Calculated properties

Task: estimate the PBEsol result for Cu1 Eu1 P1 [P63/mmc] (remark: doubtful).
Answer: electronic DOS in a window of about ±0.2 eV centered on the Fermi energy 0.836 states/eV per atom and spin polarization near E_F 92.67 %

Q: What does PBEsol give for Cd1 S1 Se2 Sn2 [P3m1]?
A: The C44 is 30.93 GPa, the Poisson's ratio ν_H in the Hill approximation is 0.325, the speed of sound (longitudinal, polycrystalline) is 3.934 km s⁻¹, the v_t (polycrystal) is 2.003 km s⁻¹ and the elastic Debye temperature θ_D is 231.2 K.